Task: estimate the DFT-LDA result for a face-centered cubic La(001) slab (15.4 Å film).
Answer: DOS within ~0.2 eV of EF 1.684 states/eV per atom

Q: What does GGA-PBEsol give for neutral Sb on the Ni site in NiSbSe4 (space group P2/m) (24-atom cell, from the pure elements)?
A: The E_f is 0.83 eV.

Q: What does PET-OMAD-S (machine-learned potential) give for an Y2CH2(11-20) slab (space group P-3m1) (7.3 Å film)?
A: The surface energy γ is 1.57 J m-2.

Task: estimate the GGA-PBEsol result for a W2MoSi6(001) slab (space group C222) (6.6 Å film).
Answer: vacuum work function 4.43 eV

Task: estimate the r²SCAN+SOC result for neutral As on the Ta site (next to 2 As and 4 P) in ordered TaAs0.5P0.5 (space group Imm2) (36-atom cell).
Answer: DOS within ~0.4 eV of EF 0.267 states/eV per atom

Q: What does MACE-MPA-0 (machine-learned potential) give for a neutral Ti vacancy in NaTiO2 (space group R3m) (28-atom cell, from the pure elements)?
A: The E_f is 1.01 eV.

Q: What does PET-MAD-S 1.6 (machine-learned potential) give for ZrTiN (space group Cmmm)?
A: The E_form is -1.43 eV/atom.

Q: What does GGA-PBE give for Mn2AlSb (space group P2_1)?
A: The minimum interatomic distance is 2.514 Å.

Q: What does PET-OMat-S (machine-learned potential) give for Hg substituting for Zn in Zn2Al3 (space group C2/m) (1 in 14)?
A: The energy of substitution is 0.51 eV.

Q: What does MACE-MPA-0 (machine-learned potential) give for a Pb substitutional on Ga in ordered In0.5Ga0.5As0.5Sb0.5 (space group Pmm2) (1 in 8)?
A: The energy of substitution is 0.81 eV.

Task: estimate the GGA-PBEsol result for a Cu substitutional on Ni in beta-NiS (6.67% Cu).
Answer: DOS within ~0.4 eV of EF 0.523 states/eV per atom

Task: estimate the PBE+D3(BJ) result for a sheet of TiPd2Te4Se2 (space group P3m1) (1 layer).
Answer: average nearest-neighbor distance 2.653 Å, distance between the outermost atomic planes 13.70 Å and unit-cell parameter a 3.845 Å

Q: What does HSE give for ScIn3O6 (space group Pc)?
A: The calculated band gap is 3.38 eV.

Q: What does PET-OMat-S+D3(BJ) (machine-learned potential) give for an ultrathin sheet of BiSbSeTe2 (space group R3m) (1 layer)?
A: The cleavage energy is 0.39 J m-2.

Task: estimate the PBE+D3(BJ) result for a Br substitutional on Se (site 1 of 5) in ordered In0.75Ga0.25Se0.625S0.375 (space group Pm) (20% Br).
Answer: unit-cell parameter a 6.802 Å, b-axis lattice constant 3.909 Å, c-axis lattice parameter 16.39 Å, ⟨d⟩ from the doped site to its 3 NNs 2.812 Å and per-atom volume change ΔV/V0 1.042 %

Task: estimate the DFT-LDA result for a (110) thin film of FeRh (about 10 Å thick, with In for the outermost Fe).
Answer: net magnetic moment μ 1.28 Bohr magnetons per atom

Task: estimate the WC result for VAs (space group P63/mmc).
Answer: DOS within ~0.4 eV of EF 0.724 states/eV per atom

Q: What does HSE06@PBE give for a zinc blende MgO(110) slab (11.2 Å film)?
A: The calculated band gap is 4.60 eV.
Measurements on bulk MgO (Fm-3m) find a band gap of 7.7 eV (approximate).

Q: What does SevenNet-0 (machine-learned potential) give for a neutral N-site vacancy (site 7 of 8) in ordered Si2.5Ge0.5N4 (space group Pm) (42-atom cell, from the pure elements)?
A: The E_f is 5.61 eV.

Q: What does r²SCAN give for ZnHf2N3I (space group P4/mmm) (remark: doubtful)?
A: The DOS within ~0.4 eV of EF is 0.183 states/eV per atom.

Q: What does r²SCAN give for the (010) surface of Mg3Se2S (space group Cmc21) (10.8 Å film)?
A: The ionization potential (IP) is 6.51 eV.

Task: estimate the GGA-PBE result for TiSi4C5 (space group R3m).
Answer: unit-cell parameter a 3.140 Å and c-axis lattice parameter 38.76 Å

Q: What does GGA-PBEsol give for the (100) surface of NaFeAs (space group P4/nmm) (3.9 Å film) (remark: doubtful)?
A: The average nearest-neighbor distance is 2.426 Å, the height difference between the highest and lowest nuclei in the film is 2.589 Å and the minimum interatomic distance is 2.232 Å.

Q: What does HSE give for a rock salt RbF(001) slab (space group Fm-3m) (17.2 Å film)?
A: The electron affinity χ is 0.55 eV.